DFT results

wurtzite GaN in P63mc, vacancy of Ga next to interstitial H, charge 0, spin 1, about Cs symmetry, nucleus: Ga with 4 N at 1.93 to 1.95 Å, 1.93 Å from the atom with the most spin, mean of 2 alike, the higher in isotropic coupling's size of 2 such
functional: HSE06 hybrid DFT
remark: the isotropic part lacks core polarization
isotropic ⁶⁹Ga hyperfine coupling a: -50.8 MHz
axial ⁶⁹Ga hyperfine coupling b (A∥ = a + 2b): -0.38 MHz